Calculated properties

CsCr3O8 (space group P-3)
functional: r2SCAN+U
modulus of rigidity: 21 GPa
modulus of elasticity in tension: 46 GPa

N2 Tc1 (space group P2₁/c, #14)
functional: DFT-r2SCAN
modulus of rigidity: 224 GPa
modulus of elasticity in tension: 557 GPa

B1 Co2 Si1 (space group P2₁, #4)
functional: DFT-r2SCAN
modulus of rigidity: 129 GPa
modulus of elasticity in tension: 330 GPa

Fe4 Li1 Na3 O12 (space group R3̄, #148)
functional: DFT-r2SCAN
modulus of rigidity: 47 GPa
modulus of elasticity in tension: 122 GPa

Ge4 Sm2 Zr3 (space group P2₁/c, #14)
functional: DFT-r2SCAN
modulus of rigidity: 68 GPa
modulus of elasticity in tension: 168 GPa

Sc2TiCoPd8 (space group P4/mmm)
functional: DFT-r2SCAN
modulus of rigidity: 76 GPa
modulus of elasticity in tension: 199 GPa

B5 N3 O3 (space group Cc, #9)
functional: DFT-r2SCAN
modulus of rigidity: 44 GPa
modulus of elasticity in tension: 112 GPa

Lu3ScV4Ge4 (space group P4mm)
functional: DFT-r2SCAN
modulus of rigidity: 65 GPa
modulus of elasticity in tension: 158 GPa

Cu1 Ga1 Li1 Mn1 (space group F4̄3m, #216)
functional: DFT-r2SCAN
modulus of rigidity: 55 GPa
modulus of elasticity in tension: 136 GPa

Mg2Ta8V3Be36C30 (space group P4/mmm)
functional: DFT-PBEsol
modulus of rigidity: 206 GPa
modulus of elasticity in tension: 475 GPa

Li4TaO4 (space group I4/m)
functional: DFT-r2SCAN
modulus of rigidity: 43 GPa
modulus of elasticity in tension: 111 GPa

In1 Mn1 Ti2 (space group P4/mmm, #123)
functional: DFT-r2SCAN
modulus of rigidity: 64 GPa
modulus of elasticity in tension: 165 GPa

TiNiH3 (space group Cmcm)
functional: DFT-r2SCAN
modulus of rigidity: 71 GPa
modulus of elasticity in tension: 187 GPa

B2 Si2 W1 (space group Aea2, #41)
functional: DFT-r2SCAN
modulus of rigidity: 157 GPa
modulus of elasticity in tension: 384 GPa

Ga1 Ti1 V1 (space group P6₃/mmc, #194)
functional: DFT-PBEsol
modulus of rigidity: 84 GPa
modulus of elasticity in tension: 214 GPa

Co1 Pd2 Ti1 (space group P4/mmm, #123)
functional: DFT-PBEsol
modulus of rigidity: 111 GPa
modulus of elasticity in tension: 283 GPa